Simulation summary

WC predicts that ZrTiSi2 in P21/m (2 + 2 superlattice) (remark: doubtful: the average over energy may be far from the value at the Fermi level itself, and can even change the other way) has a mean density of states in a window of roughly ±0.4 eV centred on EF of 0.372 states/eV per atom.